Computed values

| Crystal | Case | Method | Result |
|---|---|---|---|
| pre-reaction complex of the gas-phase protolysis Ti(NH2)3F + NH3 → Ti(NH2)4 + HF | singlet | ωB97X-D3(BJ) | distance between the Ti and F atoms whose bond is broken in the reaction 1.81 Å; Mayer bond order (MBO) of the Ti–F bond cleaved during the reaction 0.84; distance between the H and N atoms whose bond is broken in the reaction 1.01 Å; Mayer bond order (MBO) of the H–N bond cleaved during the reaction 0.97; r(Ti–N) for the bond made in the reaction 2.36 Å; Mayer bond index of the Ti-N bond that the reaction creates 0.27 |
| transition state for conversion of Ti(CH3O)2F2 and CH3OH into Ti(CH3O)3F and HF by homogeneous vapor-phase protonolysis | singlet path | ωB97X-D3(BJ) | breaking Ti–F bond length 2.25 Å; Mayer bond index of the breaking Ti···F bond 0.36; breaking H–O bond length 1.24 Å; Mayer bond index of the breaking H···O bond 0.40; length of the forming Ti–O bond 1.95 Å; Mayer bond order (MBO) of the Ti–O bond being formed 0.63 |